First-principles data

r2SCAN+rVV10 gives a vacuum-separated ZrO₂ (111) slab containing 5 cation planes and constructed from the non-centrosymmetric orthorhombic structure (space group Pca2_1) ([001] polar axis, oxygen replaced with nitrogen on the positive face and with fluorine on the negative, 1 per face per 46 Å² cell) (remark: not checked against measurements) a CN_eff (cation layer 1 from the polarization's positive face) of 5.5, a CN_eff (cation layer 2 from the polarization's positive face) of 6.7, a CN_eff (cation layer 3 from the polarization's positive face) of 6.7, a CN_eff (cation layer 4 from the polarization's positive face) of 6.7 and a CN_eff (cation layer 5 from the polarization's positive face) of 5.8.
transition-state theory on r2SCAN+rVV10 (no better than guessing on published processes) gives the initial uptake of (cyclopentadienyl)tris(dimethylamido)hafnium after the inhibitor 2,2,6,6-tetramethyl-3,5-heptanedione (enol) (100 Pa; a layer with a one-molecule gap in each cell wherever it stays) on clean tungsten (110) versus OH-terminated amorphous SiO₂ (4.1 OH/nm²) (p_precursor = 10 Pa) (remark: this method missed its lab check on sticking probabilities; first steps on ideal surfaces, not a film's selectivity; one patch of a glass that a learned potential made; the slab has a lower form; this approach missed its lab check on selectivity; uptake on SiO2 is rough; uptake on W(110) may be too high) a log10 of the relative uptake rate on W(110) versus SiO₂ at 150 °C of 0.0 and a log10 of the relative uptake rate on W(110) versus SiO₂ at 250 °C of 0.6.
TASK gives defect complex of an oxygen vacancy and an added hydrogen atom near the a-Al₂O₃/a-In₃GaZn₂O₈ heterointerface (a-In₃GaZn₂O₈ side of interface 1, d = 1.3 Å) (remark: one site in one model; a metastable level in HSE06; the passivant doesn't stay bonded at the defect; the same calculation in HSE06 missed its lab check) an E(+2/+1) − EV, with EV of amorphous In₃GaZn₂O₈ of 1.06 eV.
r2SCAN+rVV10 on rev-vdW-DF2 geometries gives an ordered monolayer of the phosphonic acid C6H7O3P (R-PO(OH)2 → RPO3H* + ½ H2, R = phenyl) on clean (100) facet of TiN (remark: this kind of calculation missed its lab check) a surface density that minimises the energy per adsorbed molecule (3.2, 3.74 and 4.48 compared) of 3.74 molecules/nm².
CCSD(T)//ωB97X-D3(BJ) gives the SnHCl₂ + Cl channel of gas-phase SnHCl₃ dissociation (remark: not checked against measurements) a bond dissociation energy (BDE) at 0 K of 3.76 eV.
HSE06 predicts that a Si dangling bond (backed by two C and one N) near the interface of nitrided SiO2 on 4H-SiC(11-20) (0.6 Å into the 4H-SiC from interface 1, total charge 0, reaction: Si• + NH3 → Si-NH2 + H) (remark: one path at one site in one model; the bonds that change differ from those named; not checked against measurements) has an initial-state energy relative to the isolated neutral dangling bond and gas-phase NH₃ of -0.44 eV, an energy of the transition state with respect to the neutral dangling bond plus free NH₃ of 0.93 eV and a final-state energy relative to the isolated neutral dangling bond and gas-phase NH₃ of 0.68 eV.
PBE0-D3(BJ) predicts that the gas-phase reaction LaCp2(NHMe) → LaCp2 + NHMe (remark: not checked against measurements) has a bond dissociation enthalpy, ΔH_298 of 344.9 kJ/mol and a molar reaction entropy Δ_rS_m at 298 K and 1 bar of 151 J/(mol K).
r2SCAN+rVV10//rev-vdW-DF2 predicts that the ligand detachment step on Al₃Ta(110) with Al termination (Ta(CH₃C(CH₂)CH₃)Cl₄* → TaCl₄* + CH₃C(CH₂)CH₃*) (remark: this method puts whole depositions too far uphill; the program warned about an electronic state) has a ΔEr (each adsorbed species calculated separately) of -0.91 eV.